Ga(iPr-guan)3(s), hypothetical molecular crystal isostructural with its indium counterpart, space group P-1, 2 formula units per primitive cell / rev-vdW-DF2 (remark: this method missed its lab check on differences between like compounds) / change in zero-point energy on sublimation -3.7 kJ/mol